Calculated properties

CeFeCoP2 in I-4m2 was studied in r²SCAN (remark: doubtful: the cell and its end members may not have kept one structure), where its energy of mixing ΔE_mix (reference states: CeFe2P2 and CeCo2P2, both in space group I4/mmm) equals 23.88 meV per atom.